CH3OH on acac-precovered Rh(111) (1.3 acac/nm²), 1.57 nm² cell, acac: acetylacetonate by RPBE//rev-vdW-DF2 (remark: the same calculation in rev-vdW-DF2 missed its lab check on clean surfaces; the clean surface's cell may differ in width) → change in adsorption energy relative to the clean surface (positive = weaker binding) -0.04 eV
Ni(CH2CHCH2)(CH2CCH2) on Ni-terminated δ-Ni2Si(100) (b < a < c setting) with 8.6 SiCl nm⁻² preadsorbed, 1.05 nm² cell by optB88-vdW//rev-vdW-DF2 (remark: the same calculation in rev-vdW-DF2 missed its lab check on clean surfaces; the surface itself rearranges; the layer rearranges into a lower form than its reference; an adsorbed state may be short-lived; it binds differently on the clean surface) → change in adsorption energy relative to the clean surface (positive = weaker binding) 3.08 eV
SiH2I adsorbed on Ni/Si-terminated NiSi(111) precovered with 1.9 ethylcyclopentadienyl groups per square nanometre, 1.54 nm² cell by optB88-vdW//rev-vdW-DF2 (remark: the same calculation in rev-vdW-DF2 missed its lab check on clean surfaces; the clean surface's cell may differ in width) → change in adsorption energy relative to the clean surface (positive = weaker binding) -0.09 eV
Si2Cl6 adsorbed on Si-terminated CoSi2(111) precovered with 2.7 Me-amd per nm², 1.49 nm² cell, Me-amd: N,N'-dimethylacetamidinate by RPBE//rev-vdW-DF2 (remark: the same calculation in rev-vdW-DF2 missed its lab check on clean surfaces; the layer has a lower arrangement that the search missed; the clean surface's cell may differ in width) → change in adsorption energy relative to the clean surface (positive = weaker binding) 0.35 eV
atomic C adsorbed on Si-terminated tetragonal WSi2(112) precovered with 14.5 Si per nm², 1.24 nm² cell by r²SCAN+rVV10//rev-vdW-DF2 (remark: the same calculation in rev-vdW-DF2 missed its lab check on clean surfaces; the surface itself rearranges; the search may have missed a lower arrangement of the layer) → change in adsorption energy relative to the clean surface (positive = weaker binding) -1.50 eV
HCOO on EtCp-precovered Ir(111) (1.9 EtCp/nm²), 1.61 nm² cell by rev-vdW-DF2 (remark: this method missed its lab check on clean surfaces; the clean surface's cell may differ in width) → change in adsorption energy relative to the clean surface (positive = weaker binding) 0.07 eV
TiI4 surface species on the silicon termination of C54-TiSi2(111) with CH3 preadsorbed at an areal density of 8.8 nm⁻², 1.36 nm² cell by optB88-vdW//rev-vdW-DF2 (remark: the same calculation in rev-vdW-DF2 missed its lab check on clean surfaces; the surface itself rearranges; an adsorbed state may be short-lived; may include a further rebuilding of the surface; it binds differently on the clean surface) → change in adsorption energy relative to the clean surface (positive = weaker binding) 0.64 eV
BH2 on Ru(0001) with 3.1 Me-amd nm⁻² preadsorbed, 1.59 nm² cell, Me-amd: N,N'-dimethylacetamidinate by r²SCAN+rVV10//rev-vdW-DF2 (remark: the same calculation in rev-vdW-DF2 missed its lab check on clean surfaces; the clean surface's cell may differ in width) → change in adsorption energy relative to the clean surface (positive = weaker binding) 0.34 eV
SiH2Cl2_ad on the CoSi(100) facet terminated by both Co and Si and already bearing PF3 at a surface density of 4.3 nm⁻², 1.17 nm² cell by optB88-vdW//rev-vdW-DF2 (remark: the same calculation in rev-vdW-DF2 missed its lab check on clean surfaces; an adsorbed state may be short-lived; it may split as it lands) → change in adsorption energy relative to the clean surface (positive = weaker binding) 0.70 eV
atomic Co adsorbed on Al/Co-terminated CoAl(110) precovered with 4.4 AlCl per nm², 0.91 nm² cell by rev-vdW-DF2 (remark: this method missed its lab check on clean surfaces; the program warned about an electronic state) → change in adsorption energy relative to the clean surface (positive = weaker binding) -0.46 eV
SiH2I2 adsorbed on Si-terminated PtSi(011) (axes b < a < c) precovered with 6.3 I per nm², 1.58 nm² cell by RPBE//rev-vdW-DF2 (remark: the same calculation in rev-vdW-DF2 missed its lab check on clean surfaces; the surface itself rearranges; it binds differently on the clean surface) → change in adsorption energy relative to the clean surface (positive = weaker binding) 0.05 eV
MoI4/Si-terminated Mo3Si(110) with an I precoverage of 5.9 nm⁻², 1.35 nm² cell by r²SCAN+rVV10//rev-vdW-DF2 (remark: the same calculation in rev-vdW-DF2 missed its lab check on clean surfaces; it may split as it lands; it binds differently on the clean surface) → change in adsorption energy relative to the clean surface (positive = weaker binding) 3.21 eV